Task: estimate the rev-vdW-DF2 result for (CH3)2NNH2* dissociation into N(CH3)2* and NH2* on I-precovered Mo(110) (5.3 I/nm²) (supercell area of 1.12 nm²) (remark: the barrier may be too high, as the path starts above the reactants' lowest state; the layer rearranges into a higher form than its reference, and a lower one may exist).
Answer: N-N distance in the transition state (breaking bond) 1.88 Å, magnitude of the transition state's imaginary frequency (rigid slab) 486 cm-1, net Bader charge on the adsorbate in the transition state -0.28 e and zero-point correction to the forward barrier -0.07 eV